DFT results

When Pb2ZnS2Se in C2 is calculated with vdW-DF2, the Debye temperature derived from elastic moduli is 167.7 K.
When CsYO2 in P63/mmc (at 10 GPa) is calculated with GGA-PBEsol, the lattice parameter a is 3.412 Å, the c-axis lattice parameter is 12.99 Å, the density ρ is 6.437 g/cm³, the average nearest-neighbor distance ⟨dNN⟩ is 2.423 Å and the mean distance d_avg of the 6 nearest atoms from the Cs site is 2.904 Å.
We ran r2SCAN+D3(BJ) on P4Te3 in R-3m and found that its E_f is 0.24 eV per atom.
When Zr3TiSSe7 in P3m1 (+3.6% (0001) biaxial strain, out-of-plane dimension fixed) is calculated with HSE06+D3, the calculated minimum vertical band gap is 0.977 eV and the mean in-plane stress (negative in compression) is 4.409 GPa.
We ran LAK on TaRb2FrTe4 in I-42m (remark: doubtful: it includes the strain energy of another functional's geometry) and found that its E_f is -0.91 eV per atom.
When C12H14N2O2Se4 in P21/c (cell parameters taken from C12H14N2O2S4) is calculated with TM, the calculated minimum vertical band gap is 1.109 eV.
We ran GGA-PBEsol on MoAg7 in I4/mmm (remark: not the ground state; doubtful) and found that its density ρ is 10.49 g/cm³, its average nearest-neighbor distance ⟨dNN⟩ is 2.873 Å, its c-axis lattice parameter is 8.161 Å and its mean distance d_avg of the 12 nearest atoms from the Mo site is 2.877 Å.
When Al2CuIr2MnZr2 in Fmm2 is calculated with MACE-MPA-0 (machine-learned potential), the E_f is -0.59 eV per atom.
When GaCsCl3 in Fm-3m is calculated with r²SCAN, the density ρ is 3.540 g/cm³, the average nearest-neighbor distance ⟨dNN⟩ is 2.704 Å, the lattice parameter a is 10.51 Å and the d_min(Ga–any atom) is 2.391 Å.
When MnSc6As2 in P-62m is calculated with HSE, the calculated energy band gap is 0.00 eV.
We ran GGA-PBEsol on Eu3SnZnTe5 in R3m (at 0.5 GPa) and found that its calculated energy band gap is 0.00 eV.
We ran r2SCAN-L on CrBaSe3 in Pm-3m (remark: not the ground state) and found that its E_f is -1.12 eV per atom.
We ran r2SCAN0 on LiSrP in P63/mmc and found that its calculated energy band gap is 2.98 eV.
When LaCsOTe in R3m is calculated with GGA-PBEsol, the frequency of the lowest Γ-point optical mode (negative values denote imaginary frequencies) is 45.52 cm-1.
We ran GGA-PBEsol on MnNa2SiSe4 in P-4 (+1% (100) biaxial strain, out-of-plane dimension fixed) and found that its average nearest-neighbor distance ⟨dNN⟩ is 2.486 Å, its shortest Se nearest-neighbour distance is 2.292 Å and its distance from selenium to the furthest atom in its first coordination sphere is 2.484 Å.
When Mn2HfAs2 in I4/mmm (cell parameters taken from HfMn2P2) is calculated with GGA-PBEsol, the average DOS within approximately ±0.2 eV of the Fermi level is 0.704 states/eV per atom, the Voigt–Reuss–Hill shear modulus is 84.08 GPa, the Young's modulus (Voigt–Reuss–Hill average) is 232.0 GPa, the C11 is 405.8 GPa, the C12 is 253.8 GPa and the C13 is 280.4 GPa.
We ran HSE on AlAgSiTe2Se2 in C2 (C2 configuration, 100% heteroatomic pairs) and found that its lattice parameter a is 8.447 Å, its unit-cell edge length b is 10.73 Å, its c-axis lattice parameter is 5.920 Å, its density ρ is 4.873 g/cm³ and its average nearest-neighbor distance ⟨dNN⟩ is 2.440 Å.
We ran rev-vdW-DF2 on Y3ScIn4O12 in Pm and found that its hole effective mass (harmonic mean over directions) is 1.440 m0.
We ran AK13 on BeNa2GeP2 in P3m1 (cell parameters taken from Na2BeGeAs2) and found that its median optical excitation energy is 5.047 eV.
When NiPt2Mg in P4/mmm (magnetic moments reversed on every other (100) plane) is calculated with HSE (remark: doubtful: it includes the strain energy of another functional's geometry), the energy with respect to the ferromagnetically initialized state is -28.16 meV per Ni atom.
When GaZnRuIr in F-43m (+2% (110) biaxial strain, out-of-plane dimension fixed) is calculated with DFT-LDA, the calculated energy band gap is 0.00 eV.
When CuPtCo4 in P-6 is calculated with r2SCAN+SOC, the average DOS within approximately ±0.2 eV of the Fermi level is 0.724 states/eV per atom, the largest on-site spin moment is 1.950 Bohr magnetons and the highest atom-resolved orbital moment mL in absolute value is 0.095 Bohr magnetons.
When IrZrSr2O6 in C2/m is calculated with r²SCAN, the average DOS within approximately ±0.2 eV of the Fermi level is 0.343 states/eV per atom, the Voigt–Reuss–Hill shear modulus is 50.81 GPa, the Young's modulus (Voigt–Reuss–Hill average) is 139.3 GPa, the largest on-site spin moment is 0.524 Bohr magnetons, the Poisson's ratio (Voigt–Reuss–Hill average) is 0.371 and the isotropic aggregate VP is 5.920 km s⁻¹.
We ran HSE on AlMo5 in Cmmm (+1.5% biaxial strain in the (010) plane, other dimensions held) and found that its average DOS within approximately ±0.2 eV of the Fermi level is 0.678 states/eV per atom, its total energy per atom referenced to zero strain is 11.64 meV per atom and its mean in-plane stress (negative in compression) is 7.708 GPa.